Simulation summary

Within HSE06, Cu₂SiS₃ in No. 36 is found to have a total magnetic moment per atom of 0.00 Bohr magnetons per atom. Within phonons alone in r²SCAN, at 300 K, Sc₃AuBe₃Si₂ in No. 189 is found to have an electron mean free path λ at 300 K (r2SCAN) of 20.3 nm.